Formula	Symmetry	Case	lab value	Functional	Remark	Computed minimum direct energy gap [eV]
ordered AlAs₀.₅Sb₀.₅	P3m1	+2% uniaxial strain parallel to [0001]	-	HSE06+SOC	-	0.696
ordered Cd₀.₅Hg₀.₅Te	P4̄m2	-	-	r²SCANh	-	0.831
ilmenite NaBiO3	R-3	-	-	DFT-PBEsol	-	1.405
InGa₂BN₄	P3m1	-	-	GW (G₀W₀@PBEsol)	-	1.755
GeSi₅	Pm	[010], [001] shear strain component = +1.2%	-	HSE06@PBE	-	1.182
rutile GeO₂	-	(001) plane strained biaxially by +2%, remaining dimensions unchanged	unstrained GeO2 (rutile, P42/mnm): band gap = 4.68 eV	HSE06@PBE	-	2.604
Y₃InGa₃AlN₈	Pm	+3% uniaxial strain parallel to [001]	-	revPBE	-	1.641
AgInCr₂O₈	I4̄	in the AgInMo₂O₈ lattice	-	PBEsol+U	doubtful	0.523
InF₃	R3̄c	external pressure of 12 GPa	InF3 (R-3c) at ambient pressure: band gap = 8.2 eV	DFT (LDA)	-	4.142
LiAgCl₂	Pmn2₁	-	-	DFT-PBE	-	2.390
tetragonal SiS₂	-	-4.5% uniaxial strain parallel to [100]	-	HSEsol	-	3.831
Cs2Se	P63/mmc	-	-	revPBE+D3(BJ)	-	2.026
ordered LiCl₀.₇₅Br₀.₂₅	C2/m	(001) plane strained biaxially by +3%, remaining dimensions unchanged	-	HSE06@PBE	-	6.573
BeBr₂	Ibam	-3.6% uniaxial strain parallel to [001]	-	GW (G₀W₀@PBE)	-	7.808
ordered PbZr₀.₅Ti₀.₅O₃	P4/mmm	pressure: 5 GPa, input structure: P4/mmm	-	DFT-HSE06	-	3.353
ordered In₀.₃₇₅Ga₀.₃₇₅Al₀.₂₅N	Cm	under biaxial strain of +1.5% in the (100) plane	-	DFT (LDA)	-	0.847